Calculations on the gas-phase dissociative ionization e⁻ + CoCl2(NH2) → CoCl2 + NH2⁺ + 2 e⁻ with ωB97M-V//ωB97X-D3(BJ) (remark: not checked against measurements) yield a thermodynamic threshold energy at 0 K of 12.35 eV.